At the r2SCAN level, InBN₂ [Amm2, No. 38] (remark: doubtful: it includes the strain energy of another functional's geometry) shows an E_form of 0.13 eV per atom.
According to r2SCAN, Pb2ZrTiO6 [P4/mmm] has an E_form of -2.58 eV per atom.
At the vdW-DF-cx level, KLaPt₂Sb₂ [Pmm2, No. 25] (remark: doubtful: it includes the strain energy of another functional's geometry) shows an E_form of -0.66 eV per atom.
At the PET-OMat-S (machine-learned potential) level, IrPtSi₂ [Pmm2, No. 25] shows an E_form of -0.55 eV per atom.